Calculated properties

Q: What does DFT-HSE06 give for interstitial chlorine in Al$_3$GaP$_4$ (space group #215) (alloy with ordered site occupancies) (remark: a lower state may be missing; this method missed its lab check)?
A: The transition level (+1/−1) above E$_v$ is 1.37 eV and the transition level (+1/−1) below E$_c$ is 0.94 eV.

Task: estimate the HSE06-D3(BJ)//r²SCAN+rVV10 result for the reaction Sn(OiPr)* + 3 F* → Sn vacancy + SnF3(OiPr)(g) at a top Sn atom (originally bonded to 5 O and 1 F) on fluorinated rutile SnO$_2$(110) slab with 9.3 surface F per nm² (1.29 nm² surface cell) (remark: not checked against measurements; a state may be metastable; sensitive to the slab's thickness).
Answer: E$_{des}$ of the etch product 5.77 eV

Q: What does a mean-field microkinetic model on RPBE//rev-vdW-DF2 (worse than guessing on published processes) give for thermal ALD of CuAl on Al/Cu-terminated η2-CuAl(001) (axes b < c < a) from [CuI]3, then Al(C2H5)3 (doses: 10 Pa for 2 s then 100 Pa for 10 s, with 5 s purges) (remark: this model missed its lab check; growth may be false or begin too cold, as the functionals may put it too far downhill; growth from the precursor alone may be false; unlimited, CVD-like growth from an endless supply of gas; the amount may depend on the film's assumed reach; the co-reactant alone keeps depositing its own metal)?
A: The net number of Al atoms deposited per unit area per cycle at 400 °C is 65 atoms/nm² and the net number of Cu atoms deposited per unit area per cycle at 400 °C is 54 atoms/nm².

Q: What does ωB97M-V//r²SCAN+rVV10 give for the reaction O-H* + AlMe2(OiPr) → O-AlMe(OiPr)* + CH4 (first ligand exchange) on hydroxylated m-HfO$_2$ (($\bar{1}$11)) with surface densities of 2.3 terminal OH, 2.3 bridging OH and 2.3 H$_2$O per nm² (1.31 nm² surface cell) (remark: r2SCAN+rVV10 missed its lab check on barriers; other bonds change too)?
A: The transition-state energy relative to the adsorbed state is 0.84 eV.

Task: estimate the ωB97X-D3(BJ) result for the oxidative addition reaction RhCl3 + PH3 → RhH(PH2)Cl3 in the gas phase (remark: a ground state's spin is unsure; a species has a lower, rearranged form; the bond is only partly broken in the product).
Answer: Hirshfeld charge of the rhodium atom in the product 0.44 e

Task: estimate the DFT-HSE06 result for gallium incorporated on the titanium sublattice in TiZrPb$_2$O$_6$ (space group #160) (each chemical potential set to the energy per atom of the pure element) (remark: a lower state may be missing; a hybrid suits this metal reservoir poorly; not checked against measurements).
Answer: formation energy (charge +3, Fermi level at VBM) 4.90 eV

Task: estimate the PBEsol on rescaled r²SCAN geometries result for OsAl (space group Pm-3m) (remark: not checked against measurements).
Answer: bulk ballistic conductance per unit area along [010] at 300 K 1.27 ×10¹⁵ S/m²

Q: What does r²SCAN+rVV10 give for a short-circuited Ni(001)/Hf$_{0.5}$Zr$_{0.5}$O$_2$(001)/Ni(001) capacitor with the film in the ferroelectric Pca2_1 phase (4 cation planes thick, ordered alloy, fcc Ni strained to fit the film, abrupt single-domain model, polarization relative to cubic fluorite, at the interface P points toward) (remark: not checked against measurements)?
A: The N$_{contacts}$/A for O(film)–Ni(electrode) is 9.5 per nm², the d$_{min}$(O_film–Ni_electrode) is 1.98 Å, the average O–Ni contact length (O in the film, Ni in the electrode) is 2.03 Å, the N$_{contacts}$/A for Hf(film)–Ni(electrode) is 13.3 per nm², the d$_{min}$(Hf_film–Ni_electrode) is 2.54 Å and the average Hf–Ni contact length (Hf in the film, Ni in the electrode) is 2.85 Å.

Q: What does transition-state theory with Eckart tunneling on ωB97M-V//ωB97X-D3(BJ) give for the gas-phase ligand-exchange reaction IrH$_3$F$_3$ + AlH$_3$ → IrH$_4$F$_2$ + AlH$_2$F (remark: not checked against measurements; in ωB97M-V at 300 °C it's limited by collisions, so only an upper bound; a species has a lower, rearranged form; overstated, as the saddle lies below the reactants; the pair may be trapped as a complex; strong spin-orbit coupling is left out; a species is a high-lying quartet, not what would really form)?
A: The log10(k$_∞$/cm³ molecule⁻¹ s⁻¹) at 100 °C is -9.4, the log10(k$_∞$/cm³ molecule⁻¹ s⁻¹) at 200 °C is -9.3, the log10(k$_∞$/cm³ molecule⁻¹ s⁻¹) at 300 °C is -9.3 and the log10(k$_∞$/cm³ molecule⁻¹ s⁻¹) at 400 °C is -9.2.

Q: What does rev-vdW-DF2//r²SCAN+rVV10 give for the reaction O-H* + SiH2Me2 → O-SiHMe2* + H2 (first ligand exchange) on hydroxylated α-cristobalite SiO$_2$(101) (single silanols, 4.9 OH/nm²) (1.63 nm² supercell) (remark: r2SCAN+rVV10 missed its lab check on barriers)?
A: The transition-state energy above the adsorbed reactants is 1.52 eV, the TS energy relative to isolated reactants is 1.15 eV, the reverse activation barrier E$_a$,r with respect to the adsorbed products is 2.36 eV and the effective barrier with desorption included (largest climb from any state to a later one along the reaction path) is 1.52 eV.

Q: What does HSE06 on r²SCAN geometries give for an H atom (neighbours Zn at 1.61 Å (which has 3 O), Zn at 1.64 Å (3 O); nearest O at 2.50 and 2.71 Å) at interstitial H (charge -1; as H on metal; nearest metals Zn at 1.6 Å, Zn at 1.6 Å, In at 2.9 Å, In at 2.9 Å and In at 3.2 Å) in amorphous In-Zn oxide (In:Zn = 1:1) (remark: such values missed their lab check, which had only other elements; a learned potential made the glass; usually not the lowest form at this charge; includes a lasting rearrangement of the glass)?
A: The ²H NMR quadrupolar coupling parameter C_Q is 0.065 MHz and the EFG tensor asymmetry is 0.58.

Q: What does HSE06 ΔSCF on r²SCAN geometries give for S on C's site next to Si on C's site in 4H-SiC (space group P63mc) (4H polytype, charge 0, on the C site with 4 Si at 1.88 to 1.90 Å and the C site with 4 Si at 1.89 Å, atom: C with 4 Si at 1.84 to 1.90 Å, 3.2 Å from the defect) (remark: such values missed their lab check)?
A: The ΔE$_B$(C 1s) relative to the same site in the perfect lattice is 0.33 eV and the C 1s BE shift referenced to the mean over C sites in the pristine host is 0.30 eV.

Task: estimate the r²SCAN ΔSCF on r²SCAN+rVV10 geometries result for a surface O atom (bonded to Al, and to Si of the adsorbate; level with the adsorbate-free surface's top heavy atom) beside the adsorbed product of the step O-H* + SiH3(NiPr2) → O-SiH3* + HNiPr2 on hydroxyl-terminated alpha-Al$_2$O$_3$(0001) with 5.1 terminal and 5.1 bridging OH groups per square nanometer (areal coverage of 0.73 per square nanometer) (remark: its lab check passed, but had no case like this; the product may have lower forms).
Answer: binding energy E$_b$ of the oxygen 1s level with respect to the vacuum level of the surface without adsorbates (calibrated to one measured line) 536.60 eV, oxygen 1s core-electron binding energy shift (ΔCEBE) from the same level in the substrate 0.08 eV, initial-state term of ΔE$_B$(O 1s) relative to the substrate line -0.44 eV and final-state relaxation term in BE(O 1s) − BE(substrate O 1s) 0.52 eV

Task: estimate the rev-vdW-DF2 result for O adsorbed on free-standing single-layer SnO (remark: the adatom has sunk in, nearly as a split interstitial; such values missed their lab check).
Answer: transition level (+2/0) above E$_v$ 0.02 eV, transition level (+2/0) below E$_c$ 3.03 eV and ε(+2/0) vs. vacuum -5.57 eV

Q: What does DFT-r2SCAN give for O on N's site next to Zr on Al's site in wurtzite AlN (space group P63mc) (charge -2)?
A: The 2-atom average QTAIM charge for the higher-valued of 2 kinds of N site 3.0 Å from the defect centre is -2.29 e, the ⟨q$_{Bader}$⟩ over 2 Al atoms at 3.1 Å from the defect centre is 2.41 e, the net atomic charge from Bader analysis for one Al atom 3.2 Å from the center of the defect is 2.38 e, the net atomic charge from Bader analysis for one N atom 3.2 Å from the center of the defect is -2.37 e, the net atomic charge from Bader analysis for one N atom 3.4 Å from the center of the defect is -2.44 e and the net atomic charge from Bader analysis for one N atom 3.7 Å from the center of the defect is -2.42 e.

Q: What does LAK ΔSCF on r²SCAN geometries give for an O atom (bonded to 2 Al at 1.81 to 1.84 Å and 1 Mo at 2.16 Å; 2.7 Å from the defect's centre; 1.9 Å into the amorphous Al2O3 from the electrode's outer plane) at interstitial O (1.1 Å outside the electrode's outer plane) in a stack of amorphous Al$_2$O$_3$ sandwiched between Mo(110) electrodes with 6.2 additional O atoms/nm² (remark: atoms' shifts narrowly missed their lab check; one small model of the interface; the stack has a lower, rebuilt form; the oxide's binding energies are probably too high)?
A: The Fermi-level-referenced O 1s binding energy (calibrated with one measured line) is 530.38 eV.

Task: estimate the DFT-PBEsol result for a GaInSSe$_2$ monolayer of the α-In$_2$Se$_3$ structure type, stacked Se-Ga-S-In-Se upward from the bottom (AbCaB phase, octahedral–octahedral, middle anion central, independently optimized lattice, zero at the polar form with the fourfold cation beneath) (remark: not checked against measurements).
Answer: relative energy with respect to the polar structure 512.64 meV per 5-atom cell

Task: estimate the LC-ωPBE-D3(BJ)/SMD//B3LYP-D4 result for the aqueous-phase Si–N bond cleavage of Si(OSiH$_3$)(NH$_2$)$_2$–NHSiH$_3$ (silicon oxynitride cluster) by F⁻ in the presence of NH$_4$⁺ (microsolvated by 3 additional H2O, c(preassociated etchant) = 1 mol/L, associative path) (remark: this method missed its lab check; probably overstates the barrier, as another protonated group would leave first; ωB97M-V's Si-N barriers are far below those from measured etch rates).
Answer: Δ‡G at 25 °C (greatest increase from the reactants or any preceding local minimum, counting those off the path) 51.0 kJ mol⁻¹ and common logarithm of the transition-state theory (TST) rate per bond per second with 1 molar pre-associated etchant at 25 °C 3.9

Task: estimate the r²SCAN+rVV10 with HSE06 band edges + a hydrogenic model with r²SCAN's band mass result for interstitial silicon in Bi$_3$SbTe$_6$ (space group #166) (alloy with ordered site occupancies) (remark: a lower state may be missing; spin-orbit coupling matters here, and is left out; this method missed its lab check).
Answer: double donor level (+2/+1) above E$_v$ 0.69 eV, double donor level (+2/+1) below E$_c$ 0.00 eV, donor level (+1/0) above E$_v$ 0.70 eV and donor level (+1/0) below E$_c$ 0.00 eV

Task: estimate the HISS result for interstitial H in a non-crystalline In-Si-Zn mixed oxide (In:Si:Zn = 3:1:2 by moles of metal) (145-atom supercell, sample 1) (remark: a learned potential made the glass; the activation energy is too high, to judge by measurements on In-Ga-Zn oxides).
Answer: percolation barrier for migration, referenced to the deepest site, charge +1 1.38 eV

Task: estimate the DFT-PBEsol result for wurtzite GaN containing 33.3 at.% lutetium relative to total cations ((0001) film, -1% biaxial strain, one Ga$_{32}$Lu$_{16}$N$_{48}$ SQS, lowest-barrier unconstrained switching path found, 48 f.u.) (remark: not checked against measurements).
Answer: ferroelectric switching barrier 74.7 meV per formula unit

Q: What does DFT-PBEsol give for a 6-atom Re cluster on θ-TaN(0001), with a full layer of NH in the places of the next N (lowest heaped or upright form) (remark: an idealized termination)?
A: The min. d(Re–Re), intracluster is 2.35 Å, the d$_{min}$(N_surf) is 2.12 Å, the net Bader charge of the cluster is 1.41 e, the net spin magnetisation of the cluster by Hirshfeld partitioning is 1.1 μB and the cluster–support adhesion energy, E$_{adh}$ (gas-phase cluster fixed in the adsorbed geometry as reference, positive for binding) is 5.03 eV.

Q: What does TASK on r²SCAN+rVV10 geometries give for 2H-WS2 (P63/mmc) with Mo on 4.17% of the W sites (7.7×10²⁰ cm⁻³) (bulk layered crystal, periodic array of neutral dopants, at the undoped r2SCAN+rVV10 lattice, no spin-orbit coupling) (remark: the same calculation in HSE06 missed its lab check; other states lie between the host-like edges)?
A: The calculated energy gap change due to doping, between the band edges of host character is 0.000 eV.

Task: estimate the r²SCAN on r²SCAN+rVV10 geometries result for a surface Ge atom (bonded to 3 Ge, and to Al of the adsorbate; 0.3 Å below the adsorbate-free surface's top heavy atom; one of 2 alike) beside the adsorbed product of the step AlCl3 → AlCl2* + Cl* on pristine p(2×2)-reconstructed Ge(100) with buckled dimers (areal coverage of 0.78 per square nanometer) (remark: the product may have lower forms).
Answer: Bader effective charge of germanium in the ground state -0.38 e, net Bader charge of the core-ionized germanium atom, core-hole charge included -0.62 e and range (max − min) of Ge 3d5/2 shifts over like atoms in the initial-state approximation 0.14 eV

Q: What does harmonic transition-state theory on rev-vdW-DF2 give for the reaction Ti(N(CH3)2)3(Cp)* → Ti(CH3NCH2)(N(CH3)2)2(Cp)* + H* on Si/Ti-terminated C54-TiSi2(131) (axes a < b < c) (remark: this method missed its lab check on barriers; the barrier may be too low, as DFT didn't follow the whole path)?
A: The log10 γ at 300 °C, γ = reaction probability per gas-surface collision is 0.0.

Task: estimate the optB88-vdW//rev-vdW-DF2 result for IrCp(CO)2 adsorbed on Ir(211) precovered with 7.7 NH per nm² (surface cell area 1.82 nm²) (remark: the same calculation in rev-vdW-DF2 missed its lab check on clean surfaces; an adsorbate's ring lies on the surface, and has nearly left its metal; a pose with a barely broken bond is lower; an adsorbed state may be short-lived; it may split as it lands).
Answer: change in adsorption energy relative to the clean surface (positive = weaker binding) 1.98 eV

Task: estimate the result of a mean-field microkinetic model on rev-vdW-DF2 (worse than guessing on published processes) for thermal ALD of CoSi$_2$ from sequential [Co(Me-amd)2], SiHCl$_3$ and H$_2$ pulses, in that order, on mixed Co/Si-terminated CoSi$_2$(110) (doses: 10 Pa for 2 s then 100 Pa for 10 s then 100 Pa for 10 s, with 5 s purges, Me-amd: N,N'-dimethylacetamidinate) (remark: this model missed its lab check; the model has no sink for the precursor's carbon, so any that stays limits growth; no growth of CoSi2, with solid Si3N4 favoured; that may be false, as this functional puts deposition too far uphill; not yet steady).
Answer: net number of Co atoms deposited per unit area per cycle at 100 °C 0.035 atoms/nm² and net number of Si atoms deposited per unit area per cycle at 100 °C 0.035 atoms/nm²

Task: estimate the ωB97X-D3(BJ) result for the gas-phase protonolysis TS for GeCl$_2$(OH)$_2$ + H$_2$O → GeCl(OH)$_3$ + HCl (reaction path with 2S+1 = 1).
Answer: bond-forming H···Cl distance 1.84 Å and BO_Mayer(H–Cl) of the forming bond 0.28

Q: What does ωB97M-V//ωB97X-D3(BJ) give for the product complex of the gas-phase protolysis Ru(CH3)Cp(CO)2 + HCl → Ru(CH3)Cl(CO)2 + CpH (2S+1 = 1) (remark: not checked against measurements)?
A: The enthalpy change from the free reactants at 298 K is 37.7 kJ mol⁻¹.

Task: estimate the LAK on r²SCAN geometries result for an H atom (neighbours In at 1.87 Å (which has 4 O), In at 1.87 Å (5 O); nearest O at 2.61 and 2.71 Å) at an O vacancy holding two H (charge 0; as two H on metals; the missing O was bonded to 2 In and 1 Ga; nearest metals In at 1.8 Å, In at 2.1 Å, Ga at 2.9 Å, In at 3.2 Å and In at 3.5 Å) in amorphous multicomponent oxide with In, Ga and Zn cations in a mole ratio of 10:1:1 (remark: such values missed their lab check, which had only other elements; a learned potential made the glass).
Answer: ²H NMR quadrupolar coupling parameter C_Q 0.075 MHz and EFG tensor asymmetry 0.08

Q: What does transition-state theory with Eckart tunneling on ωB97M-V//ωB97X-D3(BJ) give for the reaction of W(CH$_3$)$_6$ with SiH$_4$ to form W(SiH$_3$)(CH$_3$)$_5$ and CH$_4$ in the gas phase (remark: not checked against measurements)?
A: The log10(k$_∞$/cm³ molecule⁻¹ s⁻¹) at 100 °C is -22.4, the log10(k$_∞$/cm³ molecule⁻¹ s⁻¹) at 200 °C is -20.8, the log10(k$_∞$/cm³ molecule⁻¹ s⁻¹) at 300 °C is -19.6 and the log10(k$_∞$/cm³ molecule⁻¹ s⁻¹) at 400 °C is -18.8.

Q: What does DFT-r2SCAN give for a complex of chlorine incorporated on the oxygen sublattice and calcium incorporated on the zirconium sublattice in monoclinic ZrO$_2$ (space group #14) (charge -1, on the O site with 3 Zr at 2.05 to 2.16 Å, atom: Zr with 6 O at 2.07 to 2.21 Å and 1 Cl at 2.46 Å, 2.5 Å from the defect)?
A: The ground-state partial charge on zirconium from Bader analysis is 2.58 e and the Δq$_{Bader}$(Zr) relative to the pristine bulk is -0.08 e.